First-principles data

formula	system	theory	remark	surface binding energy of the solute relative to a substitutional site in bulk Ir, negative for binding, at the most stable site on either fracture surface [eV]
Ir (fcc) sigma-3 (111)[1-10] symmetric tilt grain boundary containing Cl	one solute atom per 0.77 nm²	r2SCAN	not checked against measurements	-6.27